First-principles data

InGaZnO₄ (space group P2/m, No. 10), complex formed by a Li substitutional on Zn and a H interstitial, Ga and Zn ordered in rows, charge +1, spin 1/2, about C1 symmetry, nucleus: H with 1 O at 0.99 Å and 1 Li at 1.82 Å, part of the defect, 3.1 Å from the atom with the most spin by HSE06 → A_iso(¹H) 0.01 MHz, ¹H anisotropic hyperfine constant b (A∥ = a + 2b) 1.99 MHz, N↑ − N↓ in the atom's Voronoi cell -0.001 electrons
the reaction HBr* → Br* + H* on Si-terminated C49-TiSi2(021) (axes a < c < b) by r²SCAN+rVV10//rev-vdW-DF2 (remark: the same calculation in rev-vdW-DF2 missed its lab check) → Ea from the adsorbed reactant 0.02 eV, ETS − E(gas-phase reactant) -0.25 eV